Computed values

formula; symmetry; theory; V/N [Å3/atom]
WVSi2C4; P3m1; HISS; 10.9